Computed values

Q: What does r2SCAN give for a N–vacancy defect pair (NO–VO) in alpha-Al$_2$O$_3$ (R-3c) (charge +1, C1 symmetry)?
A: The average distance between the defect N atom and 3 neighboring Al atoms is 1.858 Å and the total spin moment m$_{spin}$ is 0 μ_B.